Relaxed structures from a DFT study of these cases:
- C on O's site with added H near the interface of amorphous Al2O3 on β-Ga2O3(-201)
- C on O's site near the interface of amorphous Al2O3 on β-Ga2O3(-201)

They can include metastable forms and reference structures, such as a clean host or a free molecule. Learned potentials proposed many of the starting structures, and made any amorphous part.

A periodic cell (Al48CGa60O161, charge -2), relaxed in r2SCAN:
270
Lattice="10.5862 0 0 0.3246 10.5813 0 0 0 25.3893" pbc="T T T"
Al 0.482 9.909 0.025
Ga 5.987 8.656 0.128
Ga 3.708 6.619 0.228
Ga 7.846 0.123 0.418
Ga 9.897 2.222 0.357
Ga 1.721 4.198 0.467
O 3.413 4.816 0.815
O 5.48 6.904 0.768
O 7.643 9.039 1.004
O 1.013 2.624 1.068
O 0.439 5.488 1.057
O 4.79 9.922 1.092
O 9.616 0.435 1.167
O 6.672 1.414 1.25
O 3.906 1.878 1.24
O 6.226 3.996 1.168
O 8.423 6.11 1.157
O 2.637 7.663 1.269
O 10.527 8.458 1.284
O 1.877 10.391 1.294
O 8.822 3.369 1.384
Ga 6.479 5.852 2.039
Ga 4.369 3.729 2.113
Ga 2.111 1.559 2.226
Ga 8.725 7.982 2.168
Ga 3.245 9.233 2.177
Ga 1.079 7.146 2.252
Ga 5.091 0.762 2.44
Ga 7.29 2.875 2.504
Ga 9.403 4.918 2.495
Ga 10.886 10.062 2.621
O 2.784 3.175 3.146
O 4.964 5.28 3.129
O 7.153 7.33 3.136
O 9.939 6.686 3.241
O 3.338 0.335 3.284
O 5.528 2.49 3.341
O 7.694 4.613 3.361
O 2.124 5.978 3.411
O 4.335 8.129 3.398
O 1.535 8.785 3.391
O 9.3 9.393 3.42
O 0.672 1.03 3.462
O 8.382 1.704 3.531
O 10.579 3.875 3.514
O 6.505 10.19 3.454
Ga 3.821 6.454 4.004
Ga 6.024 8.488 4.036
Ga 7.837 0.05 4.12
Ga 10.052 2.219 4.123
Ga 1.699 4.317 4.096
Ga 9.798 6.855 5.133
Ga 3.218 0.475 5.161
Ga 5.419 2.593 5.245
Ga 7.609 4.732 5.248
Ga 1.436 8.896 5.251
O 4.942 0.872 5.621
O 9.344 5.157 5.641
O 7.15 3.011 5.661
O 0.914 7.213 5.701
O 3.13 9.363 5.71
O 7.748 0.167 5.932
O 9.954 2.331 5.943
O 4.265 3.807 5.946
O 1.552 4.441 5.942
O 3.71 6.557 5.888
O 5.905 8.646 5.898
O 10.854 10.108 5.947
O 2.134 1.682 5.989
O 6.441 5.921 5.952
O 8.641 7.987 5.964
Ga 10.371 4.114 6.941
Ga 6.281 10.399 6.919
Ga 0.547 1.092 6.99
Ga 8.167 1.969 6.967
Ga 4.924 5.305 7.021
Ga 1.944 6.192 6.975
Ga 7.11 7.397 7.039
Ga 4.132 8.304 6.963
Ga 9.275 9.548 6.982
Ga 2.788 3.185 7.073
O 6.554 1.37 7.802
O 8.805 3.563 7.844
O 9.378 0.71 7.926
O 0.975 2.868 7.99
O 3.14 4.992 8.013
O 0.384 5.638 7.987
O 5.303 7.085 8.001
O 2.543 7.759 7.952
O 7.486 9.168 7.982
O 4.736 9.854 7.955
O 1.611 0.036 8.198
O 5.958 4.257 8.23
O 10.304 8.464 8.196
O 3.907 2.17 8.261
O 8.108 6.277 8.256
Ga 3.312 0.521 8.77
Ga 9.777 6.795 8.803
Ga 1.396 8.955 8.77
Ga 5.732 2.55 8.985
Ga 7.656 4.525 8.95
Ga 9.031 1.041 9.787
Ga 0.705 3.058 9.844
Ga 7.317 9.411 9.845
Ga 2.954 5.143 9.888
Ga 5.161 7.26 9.875
C 7.706 2.364 10.22
O 0.215 1.369 10.374
O 2.385 3.495 10.436
O 9.011 9.861 10.38
O 4.618 5.623 10.492
O 6.823 7.753 10.456
O 3.048 0.645 10.624
O 10.159 4.311 10.591
O 3.962 8.446 10.622
O 1.223 9.112 10.622
O 6.075 10.578 10.562
O 5.079 2.864 10.748
O 1.791 6.352 10.672
O 9.651 7.046 10.658
O 7.395 5.074 10.756
Ga 8.536 3.614 11.524
Ga 1.284 0.313 11.573
Ga 6.444 1.588 11.554
Ga 10.031 8.784 11.618
Ga 4.574 10.016 11.624
Ga 3.456 2.451 11.682
Ga 0.187 5.798 11.687
Ga 7.838 6.673 11.746
Ga 2.405 7.894 11.657
Ga 5.632 4.565 11.779
O 1.905 1.827 12.642
O 10.66 10.315 12.63
O 4.663 1.177 12.723
O 8.486 8.236 12.669
O 2.822 9.639 12.665
O 7.443 0.504 12.832
O 9.616 2.632 12.811
O 6.838 3.397 12.806
O 4.038 3.996 12.753
O 9.103 5.511 12.806
O 6.261 6.128 12.787
O 0.649 7.584 12.781
O 1.215 4.723 12.883
O 5.609 8.963 12.866
O 3.385 6.898 12.993
Ga 9.154 0.937 13.308
Ga 0.733 3.032 13.356
Ga 7.306 9.404 13.391
Ga 2.882 5.199 13.477
Ga 5.087 7.322 13.49
Al 2.751 9.769 14.42
Al 4.629 1.248 14.503
Al 6.838 3.428 14.559
Al 9.107 5.534 14.594
Al 0.525 7.679 14.575
O 6.248 1.8 15.035
O 4.397 10.198 14.976
O 8.504 3.918 15.117
O 10.74 6.024 15.148
O 1.253 0.266 15.161
O 9.043 1.012 15.171
O 0.682 2.929 15.202
O 2.126 8.273 15.161
O 5.615 4.569 15.262
O 2.825 5.09 15.296
O 7.981 6.711 15.348
O 5.282 7.415 15.349
O 7.223 9.526 15.253
O 3.484 2.343 15.367
O 9.956 8.785 15.399
Al 6.391 6.11 15.934
Al 1.818 1.748 15.994
Al 7.279 0.696 16.097
Al 4.022 3.932 16.1
Al 10.471 10.388 16.149
Al 9.609 2.76 16.194
Al 5.53 9.093 16.167
Al 8.432 8.317 16.41
Al 1.33 5.203 16.451
Al 2.313 8.346 16.951
O 5.621 0.148 17.087
O 0.071 1.401 17.126
O 7.954 2.267 17.088
O 10.469 4.199 17.19
O 8.698 10.225 17.229
O 6.731 8.107 17.344
O 3.915 9.078 17.284
O 6.891 5.276 17.415
O 1.495 6.817 17.366
O 2.57 1.07 17.549
O 2.626 4.207 17.457
O 1.005 9.476 17.461
O 5.072 3.513 17.685
O 9.294 7.216 17.712
Al 4.059 0.173 17.915
Al 6.949 3.422 18.091
Al 1.044 0.449 18.278
Al 8.19 5.965 18.355
Al 3.796 4.126 18.732
Al 0.31 7.445 18.685
Al 7.787 0.566 18.796
Al 10.206 4.122 18.916
O 8.452 4.278 18.986
Al 6.622 8.296 19.109
O 6.617 1.931 19.185
O 10.702 5.761 19.561
O 4.348 0.46 19.672
O 4.172 5.568 19.674
O 7.475 6.828 19.724
O 2.101 7.92 19.651
O 4.922 8.35 19.719
O 7.54 9.656 19.706
O 9.14 0.702 19.878
O 0.451 2.891 19.868
O 10.294 8.598 19.929
O 1.161 0.189 19.951
O 3.481 2.954 20.02
Al 3.608 7.186 20.12
Al 5.206 2.074 20.285
Al 1.93 3.073 20.826
Al 1.231 9.119 20.849
Al 4.412 9.723 20.797
Al 10.52 1.283 20.898
Al 9.049 9.621 20.86
O 5.814 3.723 20.986
Al 5.029 5.301 21.348
Al 0.327 5.825 21.307
Al 7.988 6.502 21.389
O 1.664 4.66 21.682
O 9.239 5.239 21.834
O 4.094 6.867 21.805
O 2.918 9.439 21.775
O 8.646 8.036 21.928
O 10.602 10.248 21.913
O 5.394 1.475 21.982
O 1.576 1.825 21.96
O 0.904 7.321 22.011
O 6.412 6.236 22.076
O 5.551 9.319 22.08
O 9.499 2.21 22.234
O 8.149 10.564 22.308
Al 6.168 0.07 22.745
Al 5.617 3.133 22.779
O 4.298 4.412 22.783
Al 5.492 7.644 22.826
Al 8.899 3.735 22.898
Al 9.27 0.64 23.218
Al 2.653 4.747 23.182
O 7.206 3.693 23.504
Al 3.122 9.4 23.564
Al 1.753 1.704 23.683
Al 0.996 7.355 23.742
Al 8.641 8.266 23.683
O 6.929 7.948 23.986
O 3.077 0.521 24.104
O 2.077 3.39 24.156
O 2.219 6.126 24.214
O 9.882 7.017 24.241
O 4.289 8.153 24.187
O 1.543 8.939 24.252
O 0.253 1.007 24.35
O 5.292 2.403 24.418
O 9.778 4.136 24.392
O 9.432 9.707 24.386
O 6.223 10.484 24.497
O 8.281 1.647 24.671
Al 4.518 0.947 25.158
Al 6.844 2.858 25.169
Al 9.616 5.629 25.303

A periodic cell (Al48CGa60O161, charge +3, net moment 1 μB), relaxed in r2SCAN:
270
Lattice="10.5862 0 0 0.3246 10.5813 0 0 0 25.3893" pbc="T T T"
Al 0.478 9.937 0.011
Ga 5.989 8.67 0.117
Ga 3.699 6.648 0.185
Ga 9.906 2.258 0.328
Ga 7.851 0.127 0.415
Ga 1.713 4.232 0.42
O 3.397 4.85 0.834
O 5.463 6.932 0.796
O 1.01 2.676 1.102
O 0.412 5.51 1.076
O 7.608 9.073 1.073
O 4.79 9.931 1.119
O 9.614 0.461 1.193
O 3.911 1.899 1.241
O 6.244 3.995 1.157
O 8.405 6.107 1.161
O 6.679 1.396 1.306
O 2.636 7.666 1.281
O 10.501 8.481 1.319
O 1.879 10.417 1.306
O 8.873 3.346 1.468
Ga 6.485 5.858 1.981
Ga 4.364 3.746 2.069
Ga 3.237 9.256 2.13
Ga 2.119 1.585 2.201
Ga 1.062 7.159 2.209
Ga 8.722 8.005 2.164
Ga 5.109 0.767 2.396
Ga 7.3 2.874 2.466
Ga 9.413 4.935 2.461
Ga 10.873 10.088 2.61
O 4.98 5.283 3.133
O 2.811 3.183 3.185
O 7.169 7.313 3.156
O 3.366 0.371 3.299
O 9.915 6.705 3.259
O 5.543 2.503 3.352
O 7.702 4.599 3.372
O 2.087 6.033 3.441
O 4.299 8.182 3.422
O 1.524 8.812 3.389
O 0.686 1.045 3.485
O 9.293 9.429 3.49
O 10.554 3.955 3.591
O 6.461 10.25 3.577
O 8.336 1.78 3.676
Ga 3.81 6.479 3.904
Ga 6.02 8.493 3.928
Ga 10.069 2.261 4.038
Ga 1.703 4.348 4.041
Ga 7.824 0.092 4.133
Ga 3.245 0.501 5.128
Ga 9.775 6.882 5.108
Ga 5.406 2.639 5.18
Ga 7.598 4.749 5.191
Ga 1.421 8.933 5.207
O 4.932 0.966 5.799
O 9.282 5.22 5.767
O 0.854 7.287 5.77
O 3.09 9.432 5.775
O 9.991 2.396 5.923
O 7.077 3.08 5.857
O 4.26 3.828 5.95
O 1.529 4.493 5.932
O 6.449 5.936 5.943
O 3.68 6.597 5.853
O 5.888 8.627 5.851
O 7.653 0.32 6.039
O 2.137 1.703 5.961
O 8.625 8.054 5.97
O 10.833 10.148 5.954
Ga 8.343 2.053 6.795
Ga 6.237 10.257 6.767
Ga 0.608 1.096 6.926
Ga 2.7 3.253 6.944
Ga 4.87 5.399 6.885
Ga 1.928 6.223 6.93
Ga 4.094 8.309 6.929
Ga 10.37 4.166 6.961
Ga 7.091 7.428 6.957
Ga 9.289 9.558 6.959
O 9.379 0.751 7.892
O 0.952 2.888 7.983
O 8.807 3.527 8
O 3.149 4.992 7.993
O 0.405 5.651 8.043
O 5.308 7.124 7.959
O 2.569 7.737 7.985
O 7.465 9.303 7.992
O 4.776 9.872 7.966
O 1.589 0.051 8.231
O 3.782 2.158 8.179
O 5.94 4.373 8.188
O 8.128 6.421 8.238
O 10.305 8.535 8.241
Ga 3.3 0.472 8.78
O 6.855 1.839 8.825
Ga 7.656 4.743 8.783
Ga 9.826 6.853 8.811
Ga 1.437 8.936 8.779
Ga 5.088 3.037 8.996
Ga 9.349 0.708 9.725
C 7.513 1.722 9.833
Ga 0.743 3.086 9.834
Ga 2.905 5.207 9.846
Ga 5.132 7.24 9.823
Ga 7.295 9.357 9.865
O 0.274 1.385 10.399
O 2.467 3.492 10.378
O 4.641 5.555 10.399
O 6.831 7.669 10.394
O 9.02 9.749 10.401
O 5.827 0.018 10.635
O 3.112 0.655 10.634
O 10.166 4.267 10.65
O 1.784 6.397 10.646
O 3.978 8.445 10.594
O 1.24 9.117 10.632
O 7.451 4.772 10.657
O 9.635 6.997 10.678
O 5.193 2.833 10.789
Ga 1.337 0.283 11.632
Ga 4.584 9.97 11.646
Ga 3.429 2.469 11.741
Ga 0.26 5.82 11.696
Ga 7.853 6.718 11.72
Ga 2.436 7.901 11.685
Ga 10.077 8.737 11.703
Ga 5.625 4.575 11.777
Ga 6.287 1.541 11.857
Ga 8.668 3.893 11.868
O 1.9 1.832 12.624
O 10.676 10.312 12.605
O 9.652 2.565 12.721
O 6.928 3.276 12.736
O 4.065 3.999 12.724
O 6.302 6.098 12.678
O 8.494 8.225 12.668
O 2.851 9.622 12.674
O 7.52 0.465 12.756
O 4.643 1.191 12.777
O 1.26 4.695 12.837
O 9.079 5.501 12.81
O 0.667 7.555 12.8
O 5.671 8.918 12.81
O 3.45 6.855 12.929
Ga 9.198 0.905 13.373
Ga 0.747 3.027 13.392
Ga 7.334 9.39 13.447
Ga 2.902 5.197 13.515
Ga 5.132 7.297 13.497
Al 2.752 9.745 14.464
Al 4.615 1.211 14.611
Al 6.87 3.391 14.605
Al 0.539 7.671 14.647
Al 9.112 5.553 14.666
O 4.414 10.139 14.932
O 6.267 1.758 14.956
O 8.548 3.905 15.015
O 1.255 0.278 15.126
O 10.758 5.998 15.119
O 9.048 0.997 15.179
O 0.674 2.927 15.197
O 5.647 4.558 15.211
O 2.141 8.251 15.183
O 2.843 5.083 15.303
O 7.967 6.723 15.323
O 5.297 7.393 15.324
O 7.227 9.53 15.263
O 3.473 2.337 15.371
O 9.944 8.785 15.403
Al 1.798 1.737 16.028
Al 6.401 6.106 15.963
Al 7.253 0.712 16.148
Al 4.027 3.917 16.131
Al 9.608 2.77 16.22
Al 5.515 9.076 16.193
Al 10.465 10.38 16.189
Al 1.337 5.187 16.493
Al 8.426 8.32 16.46
O 5.575 0.182 17.021
O 7.91 2.341 16.974
Al 2.31 8.338 17.015
O 0.071 1.41 17.118
O 10.451 4.197 17.183
O 1.461 6.809 17.349
O 6.712 8.107 17.345
O 3.921 9.076 17.273
O 8.675 10.246 17.252
O 6.925 5.259 17.402
O 1.004 9.501 17.446
O 2.622 4.188 17.454
O 2.561 1.059 17.552
O 5.073 3.527 17.663
O 9.281 7.201 17.707
Al 4.05 0.169 17.937
Al 6.953 3.413 18.1
Al 1.033 0.461 18.308
Al 8.21 5.93 18.386
Al 3.796 4.116 18.744
Al 0.299 7.41 18.711
Al 7.774 0.5 18.878
Al 10.204 4.085 18.929
O 8.45 4.232 18.986
O 6.623 1.894 19.144
Al 6.604 8.248 19.137
O 10.676 5.734 19.557
O 2.095 7.904 19.603
O 4.364 0.438 19.673
O 4.167 5.562 19.667
O 7.47 6.788 19.733
O 4.907 8.331 19.724
O 7.53 9.604 19.736
O 0.464 2.847 19.845
O 9.146 0.668 19.904
O 10.291 8.575 19.931
O 1.164 0.159 19.965
O 3.486 2.923 20.002
Al 3.591 7.17 20.132
Al 5.214 2.054 20.278
Al 1.937 3.047 20.816
Al 4.408 9.706 20.805
Al 10.531 1.255 20.919
Al 1.231 9.092 20.852
Al 9.058 9.575 20.891
O 5.818 3.708 20.951
Al 5.031 5.288 21.336
Al 0.326 5.804 21.307
Al 7.985 6.473 21.407
O 1.662 4.64 21.662
O 9.246 5.22 21.849
O 4.081 6.845 21.815
O 2.909 9.407 21.77
O 8.651 8.008 21.932
O 10.603 10.218 21.937
O 5.411 1.461 21.975
O 1.569 1.805 21.954
O 0.916 7.307 21.994
O 6.406 6.222 22.087
O 5.532 9.305 22.103
O 9.5 2.19 22.246
O 8.148 10.522 22.336
Al 5.615 3.124 22.748
Al 6.162 0.052 22.752
O 4.297 4.388 22.76
Al 5.485 7.623 22.829
Al 8.902 3.719 22.895
Al 9.265 0.629 23.216
Al 2.656 4.743 23.154
O 7.202 3.691 23.481
Al 3.113 9.39 23.555
Al 1.75 1.702 23.672
Al 0.992 7.355 23.726
Al 8.635 8.279 23.674
O 6.928 7.949 24.002
O 3.064 0.512 24.105
O 2.073 3.39 24.147
O 2.196 6.104 24.223
O 9.879 7.03 24.244
O 4.274 8.134 24.204
O 1.536 8.934 24.268
O 0.248 1.018 24.368
O 5.282 2.409 24.408
O 9.755 4.11 24.432
O 9.415 9.718 24.423
O 6.216 10.488 24.517
O 8.265 1.669 24.7
Al 4.5 0.965 25.127
Al 6.835 2.875 25.114
Al 9.6 5.643 25.285

A periodic cell (Al48CGa60O161, charge +4), relaxed in r2SCAN:
270
Lattice="10.5862 0 0 0.3246 10.5813 0 0 0 25.3893" pbc="T T T"
Al 0.47 9.913 0.006
Ga 5.984 8.644 0.116
Ga 3.702 6.622 0.174
Ga 9.905 2.233 0.333
Ga 7.841 0.102 0.401
Ga 1.715 4.204 0.415
O 3.396 4.823 0.839
O 5.461 6.906 0.802
O 1.005 2.658 1.119
O 0.412 5.475 1.091
O 7.607 9.045 1.067
O 4.777 9.895 1.116
O 9.607 0.431 1.194
O 3.909 1.867 1.231
O 6.255 3.969 1.156
O 8.408 6.087 1.177
O 6.678 1.366 1.304
O 2.649 7.629 1.293
O 10.504 8.436 1.307
O 1.865 10.393 1.321
O 8.89 3.31 1.5
Ga 4.375 3.705 2.046
Ga 6.486 5.837 1.987
Ga 8.715 7.963 2.149
Ga 3.236 9.226 2.127
Ga 2.106 1.55 2.2
Ga 1.061 7.123 2.192
Ga 5.097 0.731 2.377
Ga 7.296 2.842 2.462
Ga 9.419 4.891 2.473
Ga 10.871 10.059 2.604
O 4.983 5.239 3.13
O 2.825 3.128 3.179
O 7.157 7.293 3.172
O 3.335 0.339 3.296
O 5.54 2.464 3.336
O 9.928 6.643 3.271
O 7.709 4.569 3.388
O 1.519 8.771 3.38
O 0.65 1.024 3.523
O 2.083 5.997 3.451
O 4.282 8.162 3.462
O 9.303 9.359 3.46
O 6.433 10.206 3.544
O 8.304 1.729 3.684
O 10.538 3.916 3.667
Ga 3.815 6.441 3.871
Ga 7.81 0.012 4.046
Ga 1.719 4.293 3.995
Ga 6.006 8.468 3.966
Ga 10.012 2.223 4.087
Ga 3.209 0.47 5.123
Ga 9.81 6.793 5.106
Ga 5.405 2.56 5.158
Ga 7.581 4.71 5.205
Ga 1.418 8.882 5.185
O 4.892 0.9 5.776
O 7.073 3.046 5.843
O 9.265 5.154 5.832
O 0.878 7.237 5.796
O 3.051 9.414 5.817
O 7.692 0.113 5.926
O 4.238 3.736 5.925
O 1.586 4.43 5.904
O 6.426 5.914 5.93
O 3.715 6.558 5.853
O 8.662 7.957 5.947
O 5.872 8.641 5.914
O 10.826 10.09 5.929
O 2.084 1.648 6.019
O 9.813 2.394 6.038
Ga 8.074 1.754 6.774
Ga 10.513 4.136 6.8
Ga 4.86 5.279 6.829
Ga 4.153 8.281 6.845
Ga 0.517 1.056 6.895
Ga 1.971 6.17 6.92
Ga 7.106 7.442 6.905
Ga 9.288 9.469 6.906
Ga 2.744 3.17 7.003
Ga 6.237 10.387 6.981
O 9.39 0.665 7.91
O 6.614 1.369 7.999
O 0.86 2.884 8.004
O 3.134 4.96 7.966
O 0.369 5.602 8.005
O 2.689 7.639 7.998
O 7.498 9.204 7.982
O 4.706 9.78 8.049
O 5.414 7.012 8.061
O 5.883 4.269 8.166
O 8.065 6.354 8.216
O 3.746 2.108 8.254
O 10.32 8.48 8.274
O 1.766 10.563 8.326
O 8.562 3.284 8.643
Ga 3.214 0.432 8.809
Ga 5.451 2.584 8.771
Ga 9.755 6.759 8.815
Ga 1.513 8.738 8.78
Ga 6.695 5.573 9.138
Ga 10.042 0.131 9.541
C 8.392 2.916 9.705
Ga 3.027 5.248 9.82
Ga 5.022 7.54 9.836
Ga 7.354 9.479 9.832
Ga 0.786 3.118 9.871
O 4.796 5.71 10.327
O 2.499 3.573 10.375
O 6.802 7.746 10.371
O 9.04 9.869 10.442
O 0.309 1.433 10.463
O 5.832 0.068 10.627
O 1.851 6.463 10.613
O 3.831 8.619 10.602
O 1.115 9.231 10.566
O 3.095 0.73 10.663
O 5.412 2.815 10.651
O 10.186 4.313 10.667
O 9.632 7.029 10.683
O 7.398 5.022 10.777
Ga 3.474 2.512 11.652
Ga 0.284 5.878 11.679
Ga 10.033 8.79 11.738
Ga 4.579 10.08 11.682
Ga 1.347 0.403 11.76
Ga 6.278 1.567 11.838
Ga 5.703 4.631 11.818
Ga 7.827 6.773 11.79
Ga 2.387 7.961 11.761
Ga 8.694 3.941 11.923
O 4.107 4.054 12.607
O 7.528 0.531 12.733
O 1.964 1.946 12.66
O 6.976 3.326 12.737
O 8.471 8.287 12.687
O 2.812 9.68 12.702
O 10.687 10.348 12.653
O 4.641 1.248 12.763
O 9.707 2.63 12.76
O 1.296 4.768 12.818
O 9.103 5.56 12.831
O 6.289 6.173 12.773
O 0.678 7.616 12.791
O 5.657 8.974 12.789
O 3.467 6.902 12.911
Ga 9.205 0.972 13.368
Ga 0.787 3.116 13.432
Ga 2.951 5.228 13.491
Ga 5.118 7.377 13.543
Ga 7.312 9.471 13.451
Al 2.746 9.796 14.508
Al 4.613 1.254 14.615
Al 6.896 3.42 14.638
Al 9.12 5.603 14.685
Al 0.548 7.715 14.676
O 6.27 1.787 14.932
O 4.419 10.177 14.917
O 8.57 3.951 15.014
O 1.256 0.348 15.129
O 0.186 6.036 15.113
O 9.047 1.041 15.176
O 0.701 3.008 15.23
O 5.656 4.587 15.205
O 2.148 8.294 15.2
O 2.87 5.111 15.275
O 7.968 6.769 15.331
O 7.218 9.578 15.262
O 3.48 2.379 15.371
O 5.286 7.44 15.358
O 9.943 8.824 15.409
Al 1.805 1.796 16.048
Al 6.402 6.143 15.965
Al 4.04 3.953 16.131
Al 7.245 0.756 16.154
Al 9.607 2.819 16.23
Al 5.517 9.121 16.217
Al 10.458 10.429 16.196
Al 1.338 5.209 16.485
Al 8.429 8.354 16.475
O 7.886 2.401 16.938
O 5.563 0.234 17.013
O 0.06 1.46 17.123
Al 2.306 8.374 17.053
O 10.44 4.243 17.193
O 1.454 6.835 17.341
O 3.917 9.127 17.276
O 8.668 10.29 17.255
O 2.626 4.215 17.433
O 6.924 5.29 17.398
O 6.718 8.154 17.353
O 1.004 9.554 17.439
O 2.557 1.111 17.565
O 5.073 3.553 17.661
O 9.281 7.223 17.709
Al 4.043 0.215 17.944
Al 6.946 3.439 18.104
Al 1.023 0.507 18.316
Al 8.213 5.947 18.385
Al 3.789 4.129 18.741
Al 0.295 7.41 18.719
Al 7.772 0.506 18.898
Al 10.198 4.098 18.938
O 8.443 4.247 18.987
O 6.628 1.906 19.134
Al 6.604 8.259 19.148
O 10.674 5.743 19.564
O 2.1 7.923 19.58
O 4.369 0.451 19.678
O 4.158 5.571 19.665
O 7.471 6.798 19.734
O 4.904 8.339 19.723
O 7.531 9.611 19.748
O 0.463 2.851 19.838
O 9.151 0.674 19.909
O 10.295 8.583 19.932
O 1.168 0.172 19.965
O 3.483 2.93 19.992
Al 3.588 7.18 20.133
Al 5.218 2.062 20.277
Al 1.937 3.046 20.812
Al 1.235 9.105 20.845
Al 4.409 9.714 20.805
Al 10.532 1.258 20.927
O 5.814 3.712 20.947
Al 9.062 9.572 20.899
Al 5.023 5.29 21.334
Al 0.323 5.8 21.315
Al 7.984 6.466 21.406
O 1.658 4.633 21.665
O 4.077 6.848 21.814
O 2.909 9.404 21.765
O 9.245 5.213 21.854
O 8.656 7.999 21.934
O 10.607 10.217 21.939
O 5.418 1.461 21.971
O 1.569 1.804 21.95
O 0.924 7.301 21.994
O 6.403 6.218 22.081
O 5.527 9.304 22.107
O 9.504 2.185 22.253
O 8.151 10.519 22.337
Al 6.165 0.049 22.749
Al 5.614 3.124 22.744
O 4.295 4.386 22.76
Al 5.485 7.617 22.825
Al 8.903 3.713 22.9
Al 9.267 0.622 23.216
Al 2.652 4.728 23.154
O 7.202 3.682 23.479
Al 3.114 9.373 23.55
Al 1.747 1.685 23.666
Al 0.993 7.341 23.725
Al 8.634 8.26 23.676
O 6.926 7.934 24.001
O 3.062 0.496 24.099
O 2.071 3.37 24.147
O 2.193 6.085 24.23
O 9.881 7.011 24.247
O 4.275 8.116 24.206
O 1.54 8.918 24.272
O 0.248 1.003 24.374
O 5.277 2.403 24.403
O 9.748 4.092 24.447
O 9.413 9.702 24.42
O 6.218 10.478 24.518
O 8.267 1.656 24.705
Al 4.498 0.955 25.109
Al 6.834 2.857 25.102
Al 9.602 5.628 25.292
